Computed values

SiH3(NiPr2) on clean Ir(111), coverage 0.98 per nm², reacted: split into SiC6H14N (on Ir) and 3 × H (on Ir), 3 Si-H bonds opened; rev-vdW-DF2 (remark: the same calculation in r2SCAN+rVV10 missed its lab check; other products may be lower); adsorption energy of the reacted state relative to the gas-phase molecule (negative if exothermic) -3.90 eV
4H-SiC(0001):H (1 H per top Si), etch step (*C)3SiH + CF3(g) → (*C)3Si• + CHF3(g) (CF3• taking H), 0.98 nm² supercell; HSE06-D3(BJ)//r²SCAN+rVV10 with a ωB97M-V cluster correction (remark: not checked against measurements; on the hexagonally stacked one of this polytype's two terraces); E_ads = E(surface + reactant) − E(surface) − E(reactant) -0.15 eV; energy of reaction for infinitely separated reactants and products -0.66 eV; reaction energy from separated reactants to adsorbed products -0.78 eV; desorption energy of the gas-phase product 0.12 eV
CrB-type niobium monoboride in Cmcm, (011) surface orientation, [100] transport direction, no grain boundaries, purely diffuse surface scattering; r²SCAN + a Boltzmann size-effect model (remark: not checked against measurements; its bulk resistivity comes from a calculation that missed its lab check); film resistivity ρ at t = 5 nm, T = 295 K 35.4 μΩ·cm; film resistivity ρ at t = 10 nm, T = 295 K 24.6 μΩ·cm; film resistivity ρ at t = 20 nm, T = 295 K 18.6 μΩ·cm
gaseous SiCl4(PMe3), name: tetrachloro(trimethylphosphine)silicon; ωB97M-V without VV10//ωB97X-D3(BJ); dipole moment 7.28 D
Ru(0001) (clean surface), 1-hexyne adsorbed, 1.01 nm² surface unit cell; optB88-vdW//r²SCAN+rVV10 (remark: not checked against measurements); molecular E_ads, negative for exothermic adsorption -3.19 eV
hydroxylated m-ZrO2(-111) with 4.5 bridging OH/nm², reaction O-H* + MoO2Cl2 → O-MoO2Cl* + HCl at a full inhibitor layer of acetylacetone (enol) (bound by Hacac + OH* → C5H7O2* + H2O; 3.0 per nm²), less one molecule per cell,, 1.33 nm² surface unit cell; rev-vdW-DF2//r²SCAN+rVV10 (remark: not checked against measurements; the reference layer relaxed to a lower form); reaction energy including product desorption, relative to the separated reactants -0.91 eV
V/N co-substituted rutile TiO2 (2 Ti-site V and 2 O-site N per 8 f.u.), lowest-energy configuration found, zero stress, space group P1; r²SCAN+rVV10 (remark: not checked against measurements); avg. bond distance for V 1.828 Å; minimum V bond distance d_min 1.650 Å; effective number of neighbours coordinating vanadium 4.4; maximum deviation of vanadium from its ideal crystallographic position 0.26 Å; avg. bond distance for Ti 1.942 Å; minimum Ti bond distance d_min 1.825 Å
pristine AlN(10-10), C atom (in C5H7O2; bonded to 3 H and C; C-C 1.53 Å) of reacted acetylacetone (enol) (split into C5H7O2 (on Al and N) and H (on N)), adsorbed at a surface density of 1.08 × 10¹⁴ per cm²; r²SCAN on r²SCAN+rVV10 geometries (remark: other products may be lower); Q_Bader of C (ground state) 0.01 e; Bader charge on core-ionised C, counting the hole's positive charge -1.10 e; change in adsorbate Bader electron population from the ground state to the core-hole state (overestimates electron transfer) 0.22
zinc blende GaN with Ca on 4.17% of the cation sites and Si on 4.17% of the cation sites, stress-free, one quasi-random Ga44Ca2Si2N48 cell; r²SCAN+rVV10; average AIM (Bader) charge of Ga 1.65 e; average AIM (Bader) charge of Si 3.13 e; average AIM (Bader) charge of Ca 1.42 e; average AIM (Bader) charge of N -1.70 e
perovskite-phase SrTiO3 with Ba occupying 3 of the Sr sites in 4 formula units, lowest arrangement found, (001) film at 0% biaxial strain, space group Pm, pseudocubic axes a ≤ b, single domain at 0 K and fixed strain; DFT-PBEsol (remark: the same calculation in r2SCAN+rVV10 missed its lab check; functionals disagree over twofold along one direction; for one orientation of the dopants; the cell is polar, so this may be a frozen ferroelectric's response; omits the quantum motion that keeps real SrTiO3 non-polar); isotropic average of the static dielectric tensor 79.0; zero-frequency dielectric constant for E ⊥ film plane 78.9; zero-frequency relative permittivity along a 79.0; static relative permittivity along the b axis 79.0; static k value in the c direction 78.9
amorphous InGaZnO4 of low density (4.75 g/cm³), O atom (bonded to 3 Ga at 1.83 to 1.93 Å), defect-free, quenched sample 3; DFT-r2SCAN (remark: such values missed their lab check; a learned potential made the glass); ¹⁷O quadrupole coupling C_Q (eQV_zz/h) 4.86 MHz; quadrupolar asymmetry 0.15
unsupported 12-cation-layer slab model of the (10-10) surface of α-Al2O3 (corundum, R-3c), 3 oxygen per 62 Å² of each face exchanged for 2 fluorine apiece, indices for lattice parameters 4.8, 4.8 and 13.0 Å; r²SCAN+rVV10 (remark: not checked against measurements); cation Bader charge averaged over cation layer 1 on both sides (layer 1 = outermost) 2.52 e; cation Bader charge averaged over cation layer 2 on both sides (layer 1 = outermost) 2.52 e; cation Bader charge averaged over cation layer 3 on both sides (layer 1 = outermost) 2.52 e; cation Bader charge averaged over cation layer 4 on both sides (layer 1 = outermost) 2.52 e; cation Bader charge averaged over cation layer 5 on both sides (layer 1 = outermost) 2.52 e; cation Bader charge averaged over cation layer 6 on both sides (layer 1 = outermost) 2.52 e
Hf on S's site in free-standing monolayer 1T-HfS2; rev-vdW-DF2 (remark: a further charge may be stable); favored charge state with the Fermi energy at the gap centre 1 e
alpha-quartz silicon(IV) oxide in P3221, C–N defect pair (C(Si)–N(O)), charge state -1; DFT-r2SCAN (remark: such values missed their lab check); O 1s XPS binding energy shift from the pristine host (initial-state approximation, one atom 1.8 Å away from the defect center) -1.05 eV; initial-state O 1s ΔBE referenced to the defect-free host (1 atom, distance to defect center 1.9 Å, algebraic minimum over 2 nonequivalent sites at that distance) -1.28 eV; initial-state ΔEB(O 1s) w.r.t. perfect crystal (one atom at r = 1.9 Å from defect center, higher-valued of 2 site types at this r) -1.20 eV; O 1s XPS binding energy shift from the pristine host (initial-state approximation, one atom 3.0 Å away from the defect center) -1.18 eV; O 1s XPS binding energy shift from the pristine host (initial-state approximation, one atom 3.2 Å away from the defect center) -0.85 eV; O 1s XPS binding energy shift from the pristine host (initial-state approximation, one atom 3.3 Å away from the defect center) -1.25 eV
thermal ALD of NbSi2 on Si-terminated NbSi2(10-12) from NbH3Cp2, then SiH4, then H2, doses: 10 Pa for 2 s then 100 Pa for 10 s then 100 Pa for 10 s, with 5 s purges; a mean-field microkinetic model on r²SCAN+rVV10//rev-vdW-DF2 (worse than guessing on published processes) (remark: this model missed its lab check; the model has no sink for the precursor's carbon, so any that stays limits growth; saturation is unsure, as dense layers rebuild the surface; no growth of NbSi2, with solid SiC favoured; that may be false, as this functional puts deposition too far uphill); net per-cycle Nb growth at 200 °C 0.00 atoms/nm²; net per-cycle Si growth at 200 °C 0.00 atoms/nm²; net per-cycle Nb growth at 300 °C 0.00 atoms/nm²; net per-cycle Si growth at 300 °C 0.00 atoms/nm²; net per-cycle Nb growth at 400 °C 0.00 atoms/nm²; net per-cycle Si growth at 400 °C 0.00 atoms/nm²
pristine NiAl(110), surface Al atom (bonded to 6 Ni and 4 Al, and to Cl of the adsorbate; level with the adsorbate-free surface's top heavy atom; one of 2 alike) beside reacted SOCl2 (split into OS (on Al and Ni) and 2 × Cl (on Al and Ni)), adsorbed at a surface density of 1.08 × 10¹⁴ per cm²; PBEsol ΔSCF on r²SCAN+rVV10 geometries (remark: its lab check passed, but had no case like this; its calibration, in a metal, may not carry over; other products may be lower); Al 2p3/2 binding energy (referenced to the Fermi level, calibrated to one measured line) 72.63 eV